Simulation summary

Task: estimate the SevenNet-l3i5 (machine-learned potential) result for IrBi2 [C2/m].
Answer: lowest zone-center optical phonon frequency (negative if imaginary) 41.06 1/cm

Task: estimate the PET-OMat-S (machine-learned potential) result for WMo8 [I4/mmm].
Answer: lowest zone-center optical phonon frequency (negative if imaginary) 118.2 1/cm

Task: estimate the SevenNet-l3i5 (machine-learned potential) result for CoPt2Ge4 [C2/m].
Answer: lowest zone-center optical phonon frequency (negative if imaginary) 56.81 1/cm

Q: What does PET-MAD-S 1.6 (machine-learned potential) give for Rb2NbBr2I4 [C2/m]?
A: The lowest zone-center optical phonon frequency (negative if imaginary) is 13.22 1/cm.

Q: What does PET-OMat-S (machine-learned potential) give for Ru5Co2 [R-3m]?
A: The lowest zone-center optical phonon frequency (negative if imaginary) is 65.56 1/cm.

Task: estimate the SevenNet-0 (machine-learned potential) result for TiNb2N3 [P-6m2].
Answer: lowest zone-center optical phonon frequency (negative if imaginary) 124.0 1/cm

Q: What does GGA-PBEsol give for Pt2Zn4AlSi [P-6m2]?
A: The lowest zone-center optical phonon frequency (negative if imaginary) is 46.83 1/cm.

Task: estimate the PET-OMat-S+D3(BJ) (machine-learned potential) result for Rb4SSe [P4/mmm].
Answer: lowest zone-center optical phonon frequency (negative if imaginary) 47.53 1/cm